Compound & Space group & Functional & Remark & Result \\
\hline
Rb2BiAs & P212121 & r2SCAN+rVV10 & - & formation energy per atom -0.5 eV/atom \\
cubic Al4 Cu3 Rh1 & Im$\bar{3}$m & r²SCAN & - & net magnetization 0.0 Bohr magnetons per atom \\
PdRuF6 & R-3 & r²SCAN & - & formation energy per atom -1.8 eV/atom \\
ReNF & P21/c & r²SCAN & - & G-modulus 67 GPa; Young's modulus E 178 GPa \\
tetragonal Cl10 K4 O1 Ru2 & I4/mmm & HSE06 & - & calculated E$_{g}$ (direct) 1.57 eV \\
BaNiMn2O6 & C2/m & PBE & - & formation energy per atom -1.8 eV/atom \\
monoclinic Li4 Mo3 O11 & C2 & r²SCAN & - & D$_{calc}$ 3.00 g cm⁻³; energy relative to competing phases 46 meV/atom; energy of cohesion 5.25 eV/atom \\
orthorhombic K2 O4 Sr1 & Ibam & r²SCAN & - & formation energy per atom -1.6 eV/atom \\
Cu4TiS4 & I-42m & r²SCAN & - & formation energy per atom -0.7 eV/atom \\
tetragonal C2 Co16 Ga7 Ti8 & I4/mmm & r²SCAN & the magnetic order is undecided & net magnetization 0.3 Bohr magnetons per atom \\
fayalite (Fe$_{2}$SiO$_{4}$) & - & r2SCAN+U & - & calculated E$_{g}$ (direct) 2.57 eV \\
trigonal Li6 O4 & P$\bar{3}$m1 & r2SCANh & - & calculated E$_{g}$ (direct) 5.25 eV; D$_{calc}$ 2.11 g cm⁻³ \\